formula; space group; system; theory; remark; result
beta-Si3N4; P63/m; Mn on Si's site, charge 0, spin 3/2, about Cs symmetry, nucleus: N with 2 Si at 1.75 Å and 1 Mn at 1.80 Å, 1.8 Å from the atom with the most spin; DFT-HSE06; -; p-projected spin magnetization within the atom's PAW sphere -0.038 electrons
amorphous mixed oxide of indium, gallium and zinc in the atomic proportions 3:1:2; -; "O atom (bonded to 1 In and 3 Zn; 3.57 Å from the defect) at interstitial H (charge -1; as H on metal; nearest metals Zn at 1.8 Å, In at 1.8 Å, Ga at 2.3 Å, Zn at 2.6 Å and In at 3.5 Å)"; DFT-r2SCAN; "not checked against measurements; a learned potential made the glass; usually not the lowest form at this charge; without the cell's charged background, about 0.2 eV higher per unit of positive charge; with the core hole its sign may differ"; "O 1s binding energy shift without final-state effects, relative to the O average in the defect-free film 0.15 eV; ΔEB(O 1s, initial state) with respect to the same site in the defect-free cell -0.07 eV"
Ru(0001)/β-Si3N4(0001) CSL heterointerface containing Mo; -; Γ = 1/1.58 atoms/nm², 25:3 interface supercell, twisted by 30°, Si3N4 lattice strained 2.6% and 2.6%; DFT-r2SCAN; "not checked against measurements; an idealized interface, with no sites tried inside the Si3N4"; min E_seg vs. substitutional solute in bulk Ru (E_seg < 0: segregation favored) -0.53 eV
amorphous mixed oxide of indium, gallium and zinc in the atomic proportions 2:1:2; -; "Zn atom (bonded to 4 O; 3.98 Å from the defect) at an O vacancy holding one H (charge +1; as H on metal; the missing O was bonded to 1 In, 1 Ga and 1 Zn; nearest metals Ga at 1.6 Å, Zn at 2.0 Å, In at 2.4 Å, Zn at 3.5 Å and Zn at 3.7 Å)"; DFT-r2SCAN; "such values missed their lab check; a learned potential made the glass"; "C_Q(⁶⁷Zn) -22.1 MHz; ηQ 0.37"
OH-terminated amorphous SiO2 (4.1 OH nm⁻²); -; "etch step (*O)2SiF2 + HF(g) + iPrOH(g) → (*O)SiF3 + *OH + CH3(CH(CH3)(OH))(g) (HF breaking the Si-O back bond, with iPrOH as the proton's relay; once the site has reacted with 1 HF), Si site with initial bond lengths Si-F 1.57, 1.58 Å and Si-O 1.60, 1.61 Å, breaking the 1.61 Å bond, 1.45 nm² cell"; r2SCAN+rVV10; "one patch of a glass that a learned potential made; one site of one small amorphous model; the surface is metastable, as it has a lower form"; "highest occupied level of the slab relative to the vacuum level before reaction -8.03 eV; slab LUMO energy vs. vacuum before the reaction step -1.70 eV; vacuum-aligned highest occupied level of the product slab, free of gaseous products -8.32 eV; E_LUMO − E_vac of the slab (after the step, any gaseous product desorbed) -1.90 eV"
3C-SiC; F-43m; Cr on Si's site, charge +2, no free-carrier scattering; HSE06 (partly with r2SCAN force constants) + T-matrix and Boltzmann transport; "the same calculation in r2SCAN missed its lab check on dopants that give free carriers; the defect's scattering is probably a little low; may not be converged in the phonon mesh; from a small supercell, whose images affect the defect strongly"; "lattice thermal conductivity at 300 K for a defect concentration of 1 × 10¹⁷ cm⁻³ 540 W/m-K; lattice thermal conductivity at 300 K for a defect concentration of 1 × 10¹⁸ cm⁻³ 532 W/m-K; phononic thermal conductivity at 300 K with 1 × 10¹⁹ defects per cubic centimetre 472 W/m-K; 300 K lattice thermal conductivity at a defect density of 1E20 cm-3 291 W/m-K; phonon thermal conductivity at 300 K and a defect density of 1 × 10²¹ cm⁻³ 130 W/m-K"
gas-phase dissociation Sn(OtBu)3 → Sn(OtBu)2 + OtBu; -; -; PBE0-D3(BJ)//ωB97X-D3(BJ); not checked against measurements; bond dissociation energy at 0 K 1.40 eV
WC; P-6m2; 1/3[2-1-10](01-11) slip; DFT-r2SCAN; not checked against measurements; "unstable stacking energy, atoms relaxed only perpendicular to the fault plane 3619 mJ/m²; u_max/u_slip on the γ-line, with relaxation only perpendicular to the slip plane 0.5; peak restoring shear stress from the GSFE curve, normal-only relaxation 41.83 GPa"
Au solute at the Σ9(221)[1-10] STGB in fcc Cu; -; 1 solute atom per 0.77 nm²; RPBE; only its sign in r2SCAN was checked against measurements; Rice-Wang change in work of separation per solute atom, solute at its most stable site on either fracture surface (negative if embrittling) -0.40 eV
amorphous In-Ga-Zn oxide (In:Ga:Zn = 1:1:2); -; "H atom (neighbours Ga at 1.67 Å (which has 3 O), Zn at 1.71 Å (3 O); nearest O at 2.75 and 2.78 Å) at an O vacancy holding one H (charge -1; as H on metal; the missing O was bonded to 1 Ga and 2 Zn; nearest metals Ga at 1.8 Å, Zn at 2.0 Å, Zn at 2.6 Å, Zn at 3.2 Å and Zn at 3.7 Å)"; HSE06 on r2SCAN geometries; "such values missed their lab check, which had only other elements; a learned potential made the glass; it may ionize in a larger cell; metals trap two of the electrons, and in HSE06 such forms are almost never as stable as charge +1; includes a lasting rearrangement of the glass"; "NQCC C_Q for ²H 0.077 MHz; ηQ 0.26"
gaseous SiCl(NH2)3; -; name: triaminochlorosilane; CCSD(T)//ωB97X-D3(BJ); "not checked against measurements; the ion is at best metastable"; "adiabatic electron affinity (anion is a weakly bound complex of fragments) -0.88 eV; vertical electron detachment energy of the weakly bound anionic fragment complex 3.13 eV"
gaseous BH3(py); -; name: trihydrido(pyridine)boron; PBE0-D3(BJ)//ωB97X-D3(BJ); not checked against measurements; "first vertical ionization energy 9.45 eV; AIE 8.26 eV; VEA 0.27 eV; adiabatic electron affinity 0.59 eV; E(neutral) − E(anion) at the anion's equilibrium geometry 0.67 eV"
SiH3 on an otherwise clean Ir(111) surface; -; molecularly adsorbed at 0.98 per nm²; r2SCAN+rVV10; at best metastable, as a reacted form is lower in r2SCAN+rVV10; "substrate deformation energy E_def,sub 0.05 eV; adsorbate deformation energy 0.04 eV; ΔE_int of the deformed adsorbate and slab -2.96 eV; nonlocal vdW term of the adsorption energy -0.24 eV; adsorption-induced change in zero-point energy 0.09 eV; highest harmonic wavenumber of the adsorbate 2163 cm⁻¹"
Si0.5Ge0.5(100)-(2×1), with one Cl on each dimer atom; -; "etch step (*Si)SiCl3 + *Ge-Cl → *Si-*Ge + SiCl4(g), where the two that stay were already bonded before the step (SiCl4 leaving, with a neighbour's Cl; once the site has reacted with 2 HCl), 1.22 nm² cell"; r2SCAN+rVV10; "includes the strain of a crowded layer; one random arrangement of the alloy"; "zero-point energy correction to the barrier height -0.03 eV; ZPVE correction to the reaction energy to the isolated products -0.04 eV"
amorphous mixed oxide of indium, gallium and zinc in the atomic proportions 5:1:3; -; "In atom (bonded to 6 O; 3.83 Å from the defect) at an O vacancy (charge +2; the missing O was bonded to 3 In; nearest metals In at 2.1 Å, In at 2.4 Å, In at 2.5 Å, Ga at 3.1 Å and Zn at 3.5 Å)"; LAK on r2SCAN geometries; "such values missed their lab check, which had only other elements; a learned potential made the glass"; ¹¹⁵In quadrupolar coupling constant C_Q -268 MHz
cubic diamond (C); -; Cu interstitial defect (Cu(i)), charge state +1, free-carrier scattering neglected; r2SCAN + T-matrix and Boltzmann transport; "this method missed its lab check on dopants that give free carriers; may not be converged in the phonon mesh; rough, as a distortion around the defect is nearly unstable"; "defect concentration at which κ_latt(300 K) is 10% below its defect-free value 7.8e+17 cm^-3; defect concentration at which κ_latt(300 K) is 50% below its defect-free value 1.1e+19 cm^-3"
clean Si(001)-(2×1) surface; -; band of the umbrella of CH3 bonded to Si (one mode per cell) at the reacting site after the step SiH3CH3(g) → SiH2CH3* + H* (at the two atoms of one dimer (bare Si and bare Si)), cell area 2.4 nm²; r2SCAN+rVV10; the product may have lower forms; "harmonic frequency 1265 cm⁻¹; vibrational wavenumber in the harmonic approximation with hydrogen exchanged for deuterium 992 cm⁻¹"
clean GaN(0001)-2×2 with Ga adatoms; -; "band of the antisymmetric stretch of H bonded to two Ga (mixed with the symmetric stretch of H bonded to two Ga; one mode per cell) at the reacting site after the step H2(g) → H* + H* (at an adatom and the nearest rest atom (bare Ga and bare Ga)), cell area 1.0 nm²"; rev-vdW-DF2; the product may have lower forms; harmonic frequency 1346 cm⁻¹
InP; -; Al interstitial defect (Al(i)), charge state +3, free-carrier scattering neglected, defect concentration 1 × 10²⁰ cm⁻³; PBEsol (partly with r2SCAN force constants) + T-matrix and Boltzmann transport; "the same calculation in r2SCAN missed its lab check on dopants that give free carriers; the defect's scattering is probably a little low"; "mean phonon-defect scattering rate at 0.5 THz (force-constant perturbation only) 0.015 ns⁻¹; mean phonon-defect scattering rate at 1 THz (force-constant perturbation only) 1.1 ns⁻¹; mean phonon-defect scattering rate at 1.5 THz (force-constant perturbation only) 56 ns⁻¹; mean phonon-defect scattering rate at 2 THz (force-constant perturbation only) 81 ns⁻¹; mean phonon-defect scattering rate at 3 THz (force-constant perturbation only) 100 ns⁻¹"
Au; Fm-3m; tin on the gold sublattice at the γus configuration for (111) slip by 1/6[11-2]; DFT-r2SCAN; not checked against measurements; "segregation energy at the site closest to the fault plane (negative = bound) -0.086 eV; change in fault energy per 1% of sites, estimated for a dilute random solid solution -2.5 mJ/m²"
a parallel bilayer of InSe in AbbA BccB stacking; -; sites lettered from the bottom, anions in capitals; rev-vdW-DF2; "not checked against measurements; sensitive to the choice of valence shells"; interlayer distance between facing atomic planes 3.014 Å
monoclinic HfO2(-111) ALD starting surface with 2.3 terminal hydroxyls and 2.3 bridging hydroxyls (OH) per nm²; -; "reaction O-HfBr3* + H2O → O-HfBr2(OH)* + HBr (co-reactant's ligand exchange; following O-H* + HfBr4 → O-HfBr3* + HBr; the grafted Hf is bonded to two O and one OH of the surface), 1.31 nm² surface cell"; HSE06-D3(BJ)//r2SCAN+rVV10; "r2SCAN+rVV10 missed its lab check on barriers; a higher saddle may lie on the way; a lower path may exist; other bonds change too; the barrier may be largely the molecule's release from another site"; "activation barrier from the adsorbed state 1.68 eV; ΔETS with reactants at infinite separation as reference 0.02 eV; backward barrier from an intermediate 0.66 eV; overall kinetic barrier for reaction and desorption (largest cumulative climb between any state and a later one) 2.04 eV"
one added water molecule (whole or as two hydroxyls) in amorphous In-Zn oxide (In:Zn = 1:5); -; at a site beside a void where it rests at charge 0 as two hydroxyls, with O bonded to Zn at 1.94 Å, Zn at 1.98 Å, Zn at 2.30 Å, and O bonded to Zn at 1.97 Å, Zn at 2.16 Å, Zn at 2.22 Å, Fermi level at the conduction band minimum, against water vapour; DD-PBE0; "a learned potential made the glass; not checked against measurements, and a related check on crystals missed; without dispersion; one site in one model"; charged-state formation energy (q = 0) -0.67 eV
NH adsorbed on the Al/Rh-terminated RhAl(110) surface; -; -; RPBE//rev-vdW-DF2; the same calculation in rev-vdW-DF2 missed its lab check; formation energy referenced to gas-phase NH3 and H2 0.25 eV